Computed values

DD-PBE0 on HSE06 geometries run on monoclinic HfO₂ (space group P2₁/c, no. 14), pair made of a W dopant on a Hf site and an O vacancy, charge +1, spin 1/2, on the O site with 4 Hf at a mean 2.20 Å, about C1 symmetry, nucleus: O with 1 W at 1.94 Å and 2 Hf at 2.13 to 2.16 Å, 1.94 Å from the atom with the most spin (remark: the sign means little, as η is near 1) finished: ¹⁷O quadrupole coupling constant = 2.44 MHz
r2SCAN on HSE06 geometries run on alpha-Al2O3 (space group R-3c), C on O's site next to Y on Al's site, charge 0, spin 1, about C1 symmetry, nucleus: O with 3 Al at 1.83 to 2.02 Å and 1 Y at 2.26 Å, 2.69 Å from the atom with the most spin finished: ¹⁷O quadrupole coupling constant = 2.67 MHz, Voronoi spin population of the atom = 0.053 electrons